Task: estimate the DFT-r2SCAN result for a neutral palladium vacancy (site 1 of 4) in tetragonal Pd₉Cr₂Sc (P4/mmm) (48 atoms/cell) (remark: not the ground state).
Answer: N(E) within ~0.4 eV of EF 0.984 states/eV per atom, DOS spin polarization near EF 35.74 % and maximum spin magnetic moment on a single atom 3.490 Bohr magnetons

Task: estimate the optB88-vdW result for cubic Rh₇Mg₄As₆ (Im-3m).
Answer: N(E) within ~0.4 eV of EF 0.360 states/eV per atom